{"compound": "Ga-Zn-O in the amorphous phase (Ga:Zn at. ratio 1:2)", "system": "O atom (bonded to 2 Ga and 1 Zn; 2.75 Å from the defect) at an O vacancy holding one H (charge -1; as H on metal; the missing O was bonded to 2 Ga and 1 Zn; nearest metals Zn at 1.8 Å, Ga at 1.9 Å, Ga at 2.1 Å, Zn at 2.7 Å and Ga at 3.4 Å)", "method": "LAK on r²SCAN geometries", "remark": "such values missed their lab check; a learned potential made the glass; metals trap two of the electrons, and in HSE06 such forms are almost never as stable as charge +1", "¹⁷O QCC (C_Q) [MHz]": 4.23}
{"compound": "gas-phase ligand exchange Ir(acac)(CO)2 + Zn(C2H5)2 → Ir(C2H5)(CO)2 + Zn(C2H5)(acac)", "system": "acac: acetylacetonate", "method": "r²SCAN-D4 on a saddle from the learned potential OrbMol-v2", "remark": "not checked against measurements; DFT didn't confirm this saddle", "electronic energy of the singlet transition state relative to the separated reactants [kJ/mol]": -20.8}
{"compound": "In-Zn-O in the amorphous phase (In:Zn at. ratio 1:5)", "system": "O atom (bonded to 1 In and 3 Zn; 3.80 Å from the defect) at interstitial H (charge -1; as a hydroxyl; nearest metals Zn at 2.4 Å, Zn at 2.6 Å, Zn at 2.7 Å, Zn at 2.9 Å and Zn at 3.0 Å)", "method": "HSE06 on r²SCAN geometries", "remark": "such values missed their lab check; a learned potential made the glass; it may ionize in a larger cell; metals trap two of the electrons, and in HSE06 such forms are almost never as stable as charge +1", "¹⁷O QCC (C_Q) [MHz]": -4.03}
{"compound": "the aqueous cleavage of the Ga-O bond of Ga(OH)2(H2O)-OGa(OH)2(H2O) (a cluster model of Ga2O3) by H2SO4", "system": "3 further explicit waters, etchant at 1 mol/L, its parts already together, a path on which the metal first binds the new group", "method": "r²SCAN-D4/SMD//B3LYP-D4", "remark": "this method missed its lab check; the metal has fewer neighbors than in many solids, so may react far more easily than its film; the metal may hold too few waters; ωB97M-V's barriers on metals are below measured ones; forms with a further bridge, which can be much lower, were left out", "effective activation Gibbs energy at 25 °C (maximum rise above the lowest preceding minimum, reactants included) [kJ/mol]": 51.7, "base-10 logarithm of the per-bond Eyring rate in s⁻¹ at 25 °C and a pre-associated etchant concentration of 1 mol L⁻¹": 3.7}